compound  symmetry  system  method  calculated E_gap [eV]  measured
orthorhombic zinc metatitanate  Cmc2₁  (010) slab, 13.7 Å film  r2SCAN+rVV10  2.7  bulk ZnTiO3 (R-3): band gap 3.1 eV
orthorhombic Pt₃Ag₇  Pmm2  (110) slab, 9.2 Å film  DFT (r2SCAN)  0.0  -